Calculated properties

Mg4 O5 V1 (I4/mmm, #139)
functional: r2SCAN+U
incompressibility: 171 GPa

K2Ge2O3 (I213)
functional: r2SCAN meta-GGA
incompressibility: 35 GPa

ordered Mg0.25Cd0.75Te (Amm2, #38)
functional: r2SCAN+rVV10
incompressibility: 42 GPa

Cd3 Cl1 Na4 O12 V3 (P-43n, #218)
functional: r2SCAN meta-GGA
incompressibility: 37 GPa

Mo2 O15 P4 (P2_1, #4)
functional: r2SCAN+U
incompressibility: 40 GPa

Hg1 O3 Ti1 (R3c, #161)
functional: r2SCAN meta-GGA
incompressibility: 154 GPa

Rh1 Sb1 Te1 (P2_13, #198)
functional: r2SCAN meta-GGA
incompressibility: 113 GPa

O6 Rb1 Te2 (C2/m, #12)
functional: r2SCAN meta-GGA
incompressibility: 95 GPa

Ag1 Au1 In1 Sb1 (P3m1, #156)
functional: DFT-LDA
incompressibility: 92 GPa

Ta9As (P4/nmm)
functional: r2SCAN+rVV10
incompressibility: 165 GPa

La1 Na1 Pb2 Se4 (Imma, #74)
functional: r2SCAN meta-GGA
incompressibility: 43 GPa

Ni2Cu5Be (P4/mmm)
functional: r2SCAN meta-GGA
incompressibility: 178 GPa